Calculated properties

crystal & symmetry & system & functional & remark & isotropic component of the ¹⁷⁷Hf hyperfine tensor [MHz] & axial part (A∥ − A$_{iso}$)/2 of the ¹⁷⁷Hf hyperfine tensor [MHz] \\
\hline
o-HfO$_{2}$ & Pca2$_{1}$ & complex formed by carbon at the oxygen position and nitrogen at the oxygen position, charge 0, spin 1/2, on the O site with 4 Hf at a mean 2.18 Å and the O site with 4 Hf at a mean 2.18 Å, about C1 symmetry, nucleus: Hf with 6 O at 2.02 to 2.22 Å and 1 N at 2.41 Å, 3.62 Å from the atom with the most spin & PBEsol on HSE06 geometries & the electron may be partly the host's own; the isotropic part lacks core polarization & 37.2 & 2.23 \\